DFT results

Q: What does r²SCAN give for the (321) surface of Ni2B (space group I4/mcm) (no spin)?
A: The surface energy is 2.5 J/m².